Calculated properties

α-cristobalite SiO₂(101) surface with a single-silanol density of 4.9 nm⁻², reaction Ge-O-H* + Hf(NMe2)4 → Ge-O-Hf(NMe2)3* + HNMe2 (next cycle's ligand exchange; following O-H* + GeCl4 → O-GeCl3* + HCl and then O-GeCl3* + H2O → O-GeCl2(OH)* + HCl and then O-GeCl2(OH)* + H2O → O-GeCl(OH)2* + HCl and then O-GeCl(OH)2* + H2O → O-Ge(OH)3* + HCl; the grafted Ge is bonded to one O of the surface), 1.63 nm² cell by ωB97M-V//r²SCAN+rVV10 (remark: not checked against measurements; includes a rearrangement after desorption; other bonds change too) => product desorption energy -0.07 eV
Si(100)-(2×1) slab fully Cl-capped at the dimers, one Cl per dimer atom, etch step (*Si)GeCl3 + Cl(g) → *Si• + GeCl4(g) (Cl• breaking the last Ge-Si back bond, from the Ge side; once the site has reacted with 2 Cl2; Ge in place of the reacting Si atom), 1.18 nm² cell by r²SCAN+rVV10 (remark: not checked against measurements; includes the strain of a crowded layer; its electronic state is in doubt) => E_des of the gaseous product 0.33 eV